KAgS in Pnma by HSEsol → computed E$_{gap}$ 3.17 eV
LuSbTe in P4/nmm, no spin by r²SCAN → shear modulus μ 35 GPa, Young's modulus of elasticity 89 GPa